Calculated properties

Task: estimate the PBEsol+SOC result for the (110) surface of TiMnIrSn (F-43m) (4.4 Å film) (remark: doubtful).
Answer: net magnetization 0.7 μB per atom

Task: estimate the LDA result for the (0001) face of alpha-cobalt metal (P63/mmc, #194) (13.9 Å slab).
Answer: net magnetization 1.6 μB per atom

Q: What does mBEEF give for hexagonal cesium trichlorovanadate(II) (remark: not the ground state)?
A: The net magnetization is 0.6 μB per atom.

Q: What does HSE06 give for CrF6Mg (P312, #149)?
A: The net magnetization is 0.2 μB per atom.

Q: What does r2SCAN give for the (10-10) face of Co5Fe (P-62m, #189) (7.4 Å slab)?
A: The net magnetization is 2.0 μB per atom.

Q: What does r2SCAN give for Fe2CoPdNi2 (C2/m)?
A: The net magnetization is 1.6 μB per atom.

Q: What does optPBE-vdW give for Br6CrMgRb (P312, #149)?
A: The net magnetization is 0.3 μB per atom.

Q: What does PBEsol give for the (11-20) surface of MnFe4Co (P3m1) (4.9 Å film) (remark: doubtful: the cells may differ in a second way, such as a distortion that only some of them made, so their differences needn't come from the stated change)?
A: The net magnetization is 1.9 μB per atom.